Simulation summary

1. In₆GaBi₂ (space group No. 12), (110) surface plane, 9.3 Å film: LDA average DOS within approximately ±0.2 eV of the Fermi level 0.446 states/eV per atom
2. Nb₄SnC₂P (space group No. 187): HISS average DOS within approximately ±0.4 eV of the Fermi level 0.341 states/eV per atom
3. FeIrGa (space group No. 189), neutral Fe vacancy (VFe), 27-atom cell, from the pure elements: SCAN+rVV10 (remark: doubtful: it includes the strain energy of another functional's geometry) defect formation enthalpy ΔH_f 1.5 eV
4. Na₂RaAs₂ (space group No. 139), P substitutional on As (PAs), 1 in 18: r2SCAN+D3(BJ)+SOC (remark: doubtful: it includes the strain energy of another functional's geometry) substitution energy E_sub 0.2 eV
5. fluorite-type RaF₂, (111) surface plane, 11.0 Å film: mBEEF VBM depth below vacuum 7.5 eV
6. V₂CoNiSi₂ (space group No. 166): PBEsol+DMFT long-time d-shell moment in the paramagnet (maximum over sites) 0.904 Bohr magnetons, largest instantaneous d-shell magnetic moment 2.101 Bohr magnetons
7. Zr₃O (space group No. 182), Zn substitutional on Zr (ZnZr), 1 in 18: HSE06 average DOS within approximately ±0.4 eV of the Fermi level 0.449 states/eV per atom
8. NbSiSb (space group No. 129), (100) surface plane, 5.4 Å film: LDA (remark: doubtful: it includes the strain energy of another functional's geometry) surface formation energy 2.0 J m⁻²
9. Cs₂ZnF₅ (space group No. 123), neutral F vacancy (VF) (5-fold site), 32-atom cell, from the pure elements: r2SCAN defect formation enthalpy ΔH_f 0.5 eV
10. BaPd2Bi3 (space group R-3m), neutral N interstitial, 24-atom cell: HISS average DOS within approximately ±0.4 eV of the Fermi level 0.308 states/eV per atom
11. YbHgSn (space group No. 186), (11-20) surface plane, 7.2 Å film: HSEsol VBM depth below vacuum 4.3 eV
12. hexagonal CdSe, Lu substitutional on Cd (LuCd), 1 in 18: HSE06 (remark: doubtful: it includes the strain energy of another functional's geometry) substitution energy E_sub -1.4 eV
13. Ti₆NO (space group No. 148), neutral N vacancy (VN), 32-atom cell: HSE06 average DOS within approximately ±0.4 eV of the Fermi level 0.381 states/eV per atom
14. cubic SnO₂ (space group No. 205), Pt substitutional on Sn (PtSn), 1 in 16: HSE06 computed largest E_g near the Fermi energy 2.381 eV, computed energy separation between the highest filled and lowest empty states 2.381 eV [experiment: undoped SnO2 (rutile, P42/mnm): band gap = 3.59 eV]
15. Li₈Pb₃ (space group No. 12), (110) surface plane, 12.1 Å film: HISS (remark: doubtful: it includes the strain energy of another functional's geometry) surface formation energy 0.7 J m⁻²
16. Y₃Ag₂Al (space group No. 123): r2SCAN mean atomic volume 24 A^3/atom
17. Ru2PtGa3 (space group P4/mmm): r2SCAN+rVV10 average DOS within approximately ±0.4 eV of the Fermi level 0.439 states/eV per atom
18. Cr₂Mn₃Al (space group No. 123): MACE-MPA-0 (machine-learned potential) bulk modulus B 150 GPa
19. Ti6GaSi (space group P-6m2), neutral Ti vacancy (site 1 of 2), 24-atom cell, from the pure elements: HSE06 (remark: doubtful: it includes the strain energy of another functional's geometry) defect formation enthalpy ΔH_f 2.0 eV
20. LaCrP₂O₈ (space group No. 147): r2SCAN computed largest E_g near the Fermi energy 3.412 eV, computed energy separation between the highest filled and lowest empty states 3.412 eV
21. WMoCr (space group No. 129), (100) surface plane, 7.6 Å film: r2SCAN surface formation energy 3.6 J m⁻²
22. Ti2Mo3Si4 (space group P21/c), Bi substituting for Si (next to 4 Mo, 1 Si and 4 Ti), 1 in 16: HSE06 average DOS within approximately ±0.4 eV of the Fermi level 0.480 states/eV per atom
23. Y₂Ni₄ZnAs₃ (space group No. 115), neutral Ni self-interstitial (Niᵢ), 30-atom cell: HSE06 average DOS within approximately ±0.4 eV of the Fermi level 0.341 states/eV per atom
24. TaRhP (space group No. 62), (010) surface plane, 3.7 Å film: r2SCAN+SOC (remark: doubtful: it includes the strain energy of another functional's geometry) surface formation energy 2.1 J m⁻²